First-principles data

We ran hybrid DFT (HSE06) on Tc incorporated on the Hf sublattice in monoclinic hafnium oxide (space group P2_1/c, no. 14) (charge 0, spin 3/2, about C1 symmetry, nucleus: O with 1 Tc at 2.02 Å and 2 Hf at 2.10 to 2.16 Å, 2.02 Å from the atom with the most spin) and found that its principal component of A(¹⁷O) with the smallest absolute value is 0.04 MHz, its ¹⁷O A-tensor eigenvalue of intermediate magnitude is -5.09 MHz, its ¹⁷O principal hyperfine coupling constant (largest in magnitude) is 5.94 MHz and its core-polarization contribution to the ¹⁷O isotropic hyperfine coupling constant is 2.69 MHz.